First-principles data

ferroelectric orthorhombic hafnium oxide, hafnium monovacancy neighboring an oxygen monovacancy | HSE06 | metastable (-1/-2) defect level above the top of the valence band 1.39 eV | metastable (-1/-2) defect level below the bottom of the conduction band 4.70 eV
anatase (titanium dioxide), magnesium at the titanium position neighboring an oxygen monovacancy | r²SCAN | metastable (+1/0) defect level above the top of the valence band 0.15 eV